Computed values

compound & symmetry & case & functional & remark & result \\
\hline
ZrO$_2$ in space group Pca2₁ (No. 29) & - & coherent (nucleation-free) switching through Pbcm, oxygen shifting across the cation planes, (111) film, 0% biaxial strain & DFT-LDA & not checked against measurements & switching barrier E$_b$ 137.2 meV per formula unit; c-axis spontaneous polarization, half the polarization change on switching 66.1 μC/cm2 \\
3C-CSi & No. 216 & Ta substitutional on C ($\mathrm{Ta_{C}}$), charge state +1, Ta relaxed off-center & PBEsol (partly with r²SCAN force constants) + T-matrix & not checked against measurements; the defect's scattering is probably a little low; a weak resonance can come from the cell's size; from a small supercell, whose images affect the defect strongly & phonon frequency at the scattering resonance 3.4 THz \\
interstitial C at the coincidence interface of Pnma NiSi(010) with Ta-terminated WC-type TaN(0001) & - & one solute per 1.42 nm² of interface, lattice-matched at 5:19 surface cells with a 7.4° twist, mismatch strain of 3.5% and -3% taken up by TaN & RPBE & not checked against measurements; an idealized interface, with no sites tried inside the TaN & most negative segregation energy from an interstitial site in bulk NiSi (negative if segregation is favoured) -2.28 eV \\
alpha-cristobalite SiO$_2$ (101) surface, single silanol coverage 4.9 /nm² & - & reaction O-Hf(NEt2)3* + H2S → O-Hf(NEt2)2(SH)* + HNEt2 (co-reactant's ligand exchange; following O-H* + Hf(NEt2)4 → O-Hf(NEt2)3* + HNEt2; the grafted Hf is bonded to one O and one OH of the surface), 1.63 nm² slab cell & rev-vdW-DF2//r²SCAN+rVV10 & not checked against measurements & E$_{ads}$ of the unreacted molecule (negative = bound) -0.43 eV; energy of the separated products relative to the separated reactants -0.15 eV; overall reaction energy at the best site found, separated reactants to separated products -0.46 eV; pre-desorption reaction energy, from separated reactants to adsorbed products -0.58 eV; desorption energy of the gaseous product 0.43 eV \\
zinc-blende GaAs & F-43m & Br on As's site, charge +2 & hybrid DFT (HSE06) & - & separation between the bromine atom and each of its 4 nearest gallium atoms 2.77 Å; spring constant along the Br–Ga axis for each of the 4 nearest Ga atoms 0.1 eV/Å² \\
adsorbate-free Cu$_2$O(111) & - & ligand transfer O* + SF4 → O-SF3* + F*, which hands F to a top Cu atom (originally bonded to 1 O), lateral cell area of 1.24 nm² & transition-state theory on RPBE//r²SCAN+rVV10 & not checked against measurements; a barrierless path may exist; much of the barrier may be the way back from a partly reacted state & lg(r/s⁻¹) per free surface site at 150 °C, starting from the gas at a pressure of 1 Torr -6.5; lg(r/s⁻¹) per free surface site at 250 °C, starting from the gas at a pressure of 1 Torr -4.9; lg(r/s⁻¹) per free surface site at 350 °C, starting from the gas at a pressure of 1 Torr -3.8; log10 of the rate constant (s⁻¹) from the adsorbed state at 150 °C 3.3; log10 of the rate constant (s⁻¹) from the adsorbed state at 250 °C 5.1; log10 of the rate constant (s⁻¹) from the adsorbed state at 350 °C 6.3 \\
GeH4 adsorbed on amorphous Al2O3 with 7.2 F per nm² & - & coverage 0.90 per nm², intact & rev-vdW-DF2//r²SCAN+rVV10 & not checked against measurements; one small patch, and a learned potential made the glass; the surface is metastable, as it has a lower form & binding energy to the surface (negative if bound) -0.42 eV \\
polar orthorhombic (Pca21) ZrO2 with Ge on 6.25% of the cation sites & - & (001) film at 0% biaxial strain, one quasi-random Zr30Ge2O64 cell, lowest unconstrained path found for polarization reversal in 32 formula units & r²SCAN+rVV10 & - & volume per cation site at the transition state 33.91 Å3; calculated bandgap energy (at the transition state) 4.49 eV \\
Al$_3$Hf$_5$ & No. 193 & - & r²SCAN+rVV10//rev-vdW-DF2 & has imaginary modes & harmonic formation enthalpy at 298 K -0.338 eV/atom \\
one Ir atom on free-standing pristine graphene, at 4% biaxial tension & - & - & HSE06+rVV10 on r²SCAN+rVV10 geometries & the same calculation in r2SCAN+rVV10 missed its lab check & depth of the deepest binding site below the free-atom energy (positive if bound) 1.55 eV; penetration transition-state energy vs. free atom 3.31 eV \\
perovskite (CaTiO$_3$)_8 containing 1 Ti-site Y and 1 O-site F & - & most stable configuration found, fully relaxed, P1 symmetry, pseudocubic a ≤ b ≤ c & PBEsol on r²SCAN+rVV10 geometries & not checked against measurements & mean Born dynamical charge of yttrium in the a direction 4.83 e; mean Y BEC along b 4.97 e; ⟨Z*$_{cc}$⟩ of Y 3.87 e; mean Born dynamical charge of oxygen in the a direction -2.89 e; mean O BEC along b -2.88 e; ⟨Z*$_{cc}$⟩ of O -2.74 e \\
reaction Si2Cl6* → SiCl2SiCl3* + Cl* on Si-terminated CoSi2(111) precovered with 2.0 Co(Cp) per nm² & - & simulation cell of 1.49 nm² in the surface plane & harmonic transition-state theory on r²SCAN+rVV10//rev-vdW-DF2 & the same calculation in rev-vdW-DF2 missed its lab check on clean surfaces' barriers; the barrier may be too low, as DFT didn't follow the whole path & log10 of the forward rate coefficient in s⁻¹ at 200 °C 1.8; log10 of the forward rate coefficient in s⁻¹ at 300 °C 3.8; log10 of the forward rate coefficient in s⁻¹ at 400 °C 5.3; base-10 logarithm of the per-site reverse rate constant in s⁻¹ at 300 °C and unit coverages -10.8; log10 of the reactive sticking coefficient at 300 °C, neglecting site blocking by the layer -8.4 \\
reaction Ti(N(CH3)2)2Cl2* → Ti(CH3NCH2)(N(CH3)2)Cl2* + H* on Al-terminated γ-TiAl(110) & - & - & rev-vdW-DF2 & this method puts whole depositions too far uphill & energy of reaction with all species adsorbed separately 0.00 eV \\
second transition state in the aqueous cleavage of the Si-O bond of Si(OH)2F-OSi(OH)3 (a cluster model of SiO2) by NH2OH (by its O) & - & 3 further explicit waters, etchant at 1 mol/L, associative path; at this point: 3 H transfers & B3LYP-D4/C-PCM & - & Si-O bond distance (bond to the leaving group) 1.867 Å; imaginary frequency magnitude 505 cm^-1 \\
O-deficient, Sc-doped monoclinic HfO$_2$ (P21/c), 12.5% of cation sites holding Sc and 3.12% of O sites empty for charge neutrality & - & Hf$_{28}$Sc$_4$O$_{62}$ SQS supercell, one configuration, matched to the polar phase's (001) plane at +2% biaxial strain, own lowest-energy orientation & DFT (r2SCAN) & not checked against measurements & calculated bandgap energy (counting any defect levels) 4.01 eV \\
fluorinated β-Ga$_2$O$_3$(010) with 11.6 F/nm² & - & reaction Ga* + 3 F* + SiI4(g) → Ga vacancy + GaF2I(g) + SiFI3(g) at a top Ga atom (originally bonded to 3 F and 2 O), lateral cell area of 1.37 nm² & ωB97M-V//r²SCAN+rVV10 & r2SCAN+rVV10 missed its lab check on which materials etch; the surface is metastable, as it has a lower form & overall reaction energy per removed atom 3.69 eV \\
OH-terminated amorphous Ta$_2$O$_5$ (4.7 OH nm⁻²) & - & full inhibitor layer of trimethoxy(propyl)silane (bound by Si(nPr)(OMe)3 + H* → SiC5H13O2* + CH4O), supercell area 1.27 nm², surface density 1.6 molecules per nm² & r²SCAN+rVV10 & one patch of a glass that a learned potential made; the slab has a lower form & widest pinhole diameter upon removal of the most weakly adsorbed molecule 7.3 Å; van der Waals footprint of the molecules as a fraction of the surface area 0.65; largest gap diameter 4.7 Å; ⟨z$_{top}$⟩ of the adsorbed molecules relative to the surface 3.6 Å \\
Ge-Sn bond breaking by OH⁻(aq) in GeSn modeled as a GeF$_3$-SnH$_3$ cluster & - & 3 added explicit waters, c(etchant) = 1 mol/L, along the associative path & LC-ωPBE-D3(BJ)/SMD//B3LYP-D4 & this method missed its lab check & Gibbs energy change ΔG for forming the prereaction complex from the separated reactants at 25 °C 38.4 kJ mol⁻¹; Gibbs energy change from the separated reactants to the first intermediate (adduct) at 25 °C -51.2 kJ mol⁻¹; Gibbs energy of the second transition state relative to the separated reactants (Ge-O forms and Ge-Sn breaks, 25 °C) 67.7 kJ/mol; ΔG of the second intermediate vs. separated reactants (bond broken, new group bound to the center, 25 °C) 54.1 kJ mol⁻¹; Gibbs free energy of TS3 (H transfer) relative to the separated reactants at 25 °C 63.8 kJ mol⁻¹; G$_{rel}$ of intermediate 3 (bond cleaved, new substituent on the central atom, 25 °C, zero at isolated reactants) 60.9 kJ mol⁻¹ \\
TaN & P-6m2 & O trapped at a vacancy of N, O next to 6 Ta and 8 N & DFT (r2SCAN) & rough, from a coarse k-mesh & relaxation volume ΔV$_{rel}$ 0.3 Å3 \\
CH$_2$C(O)CHCO(ads) on Ru(0001) & - & - & optB88-vdW//rev-vdW-DF2 & the same calculation in rev-vdW-DF2 missed its lab check & reaction energy to form it from the gases CH$_4$, H$_2$O and H$_2$ 3.55 eV \\
a-Si$_3$N$_4$ with 4.3 NH$_2$/nm² and 4.3 NH/nm² & - & reaction Ru(chd)(CO)3 → RuC9H8O3(NH2)* (in which the surface's Si-N bond parts, with what it took from the surface in brackets; Ru(chd)(CO)3 = tricarbonyl(1,3-cyclohexadiene)ruthenium) at a full inhibitor layer of acetylacetone (enol) (bound by Hacac + NH2* → C5H7O2* + NH3; 3.4 per nm²), less one molecule per cell,, lateral cell area: 1.16 nm² & rev-vdW-DF2//r²SCAN+rVV10 & not checked against measurements; its edge-sharing tetrahedra may be unusually reactive; one patch of a glass that a learned potential made; the slab has a lower form & reaction energy to the adsorbed products, relative to the separated reactants 0.48 eV \\
the reaction N(CH3)3* → CH3N(CH2)CH3* + H* on Al/Co-terminated CoAl(110) & - & - & optB88-vdW//rev-vdW-DF2 & not checked against measurements & energy of reaction with all species adsorbed separately -0.25 eV \\
Si$_{36}$N$_{22}$C$_{28}$H$_{54}$ model of a-SiCN:H at 39 at% H & - & reaction Si-N + HCl → Si-Cl + H-N of one molecule with one Si-N bond, at one 1.77 Å bond picked for a low transition state, with the attacked Si bonded to 2 N and 2 C, and the leaving N to 1 H and 2 Si at angles of 116° and 118° to the bond, in the product & r²SCAN+rVV10 & the glass is a bond-switching model; the molecule falls apart with no barrier; the attacked bond doesn't fully break & QTAIM charge of the attacked Si center 2.84 e; Bader charge of the leaving nitrogen -1.65 e; partial charge (Bader) on the molecule's Cl -0.76 e; Bader charge on the transferred H atom 0.45 e \\
gas-phase reaction Al(CH3CH(CH2)CH3)2I → AlH(CH3CH(CH2)CH3)I + CH3C(CH2)CH3 & - & - & transition-state theory on ωB97M-V//PBE0-D3(BJ) with Lindemann falloff & this method missed its lab check on main-group rates; the saddle lies below the separated products & lg(k/s⁻¹) at 300 °C in 100 Pa of N$_2$ 2.7 \\
amorphous Mo36Si18N46 & - & without spin & DFT (r2SCAN) & a learned potential made the glass & average Bader charge on Mo atoms 1.12 e; average Bader charge on N atoms -1.84 e; average Bader charge on Si atoms 2.54 e \\
the first transition state in the aqueous cleavage of the Si-N bond of Si(NH2)2F-NH2 (a cluster model of silicon nitride) by HF & - & 3 further explicit waters, etchant at 1 mol/L, associative path; at this point: Si-F forms & B3LYP-D4/C-PCM & - & Si-N bond distance (bond to the leaving group) 1.682 Å; imaginary frequency magnitude 106 cm^-1; Si···F distance for the bond being formed 2.765 Å; angle between the incoming and leaving groups at the reaction center 77 ° \\
the reaction Ir(EtCp)(chd)* → Ir(EtCp)* + chd* on Ir(211) & - & chd: 1,3-cyclohexadiene & r²SCAN+rVV10//rev-vdW-DF2 & this method puts whole depositions too far uphill & energy of reaction with all species adsorbed separately -1.68 eV \\
N_O in amorphous In-Ga-Zn-O (In:Ga:Zn = 2:1:1) & - & original O-site coordination: 1 Zn + 3 In at 1.94, 2.12, 2.14 and 2.19 Å, respectively & HSE06 (relaxed in HSE06) & a learned potential made the glass; not checked against measurements, and a related check on crystals missed; one site in one model & energy of the oxygen vacancy filling reaction with half a molecule of N$_2$ (defect charge 0 unfilled and -1 filled, Fermi level at the conduction band minimum, negative if favoured) 0.25 eV; energy of the oxygen vacancy filling reaction with half a molecule of N$_2$ (defect charge +2 unfilled and -1 filled, Fermi level at the conduction band minimum, negative if favoured) -0.11 eV \\
amorphous mixed oxide of indium, gallium and zinc in the atomic proportions 1:3:2 & - & Ga atom (bonded to 4 O at 1.82 to 1.89 Å) (the 3rd highest in coupling of 3 such), undefected host, quenched structure no. 1 & r²SCAN with semicore states & such values missed their lab check; a learned potential made the glass & ⁷¹Ga NMR quadrupolar coupling parameter C_Q 17.7 MHz \\
P42/nmc-phase ZrO$_2$ with 3.12% Gd and 3.12% Sc cation substitution, compensated by vacancies on 1.56% of the O sites & - & fully relaxed, single Zr$_{30}$GdScO$_{63}$ SQS & hybrid DFT (HSE06) & not checked against measurements; 4f levels left out & calculated bandgap energy (counting any defect levels) 5.62 eV \\
Cl substituting for Al at the coincidence interface of Al-terminated θ-CuAl2(001) with Ti(0001) & - & area per solute 1.08 nm², surface cell ratio 3:15, relative rotation 15°, residual Ti strain 0.1% / -3.6% & RPBE & the same calculation in r2SCAN missed its lab check; an idealized interface, with no sites tried inside the Ti; the partner has distorted; the interface was relaxed in a higher electronic state; the conductor would break within itself first & Rice-Wang ΔW$_{sep}$ per solute, solute retained on the cleaved Ti surface (< 0 embrittling) -2.42 eV \\
dissociative electron ionisation of an isolated S(O)H$_2$ molecule into H$_2$S⁺, atomic oxygen and 2 outgoing electrons & - & - & B2GP-PLYP-D3(BJ)//ωB97X-D3(BJ) & not checked against measurements & minimum energy thermochemically required for the reaction at 0 K 12.96 eV \\